First-principles data

Within HSE06 hybrid DFT, a (110) slab of tetragonal GeLaRh (I4₁md) (6.1 Å thick) is found to have a work function φ of 2.42 eV.
A neutral Y-on-Rh antisite defect in trigonal AgIn₃Rh₂Y₃ (P31m) (27-atom supercell, referenced to the pure elements) was studied in r2SCAN meta-GGA, where its formation energy equals 2.53 eV.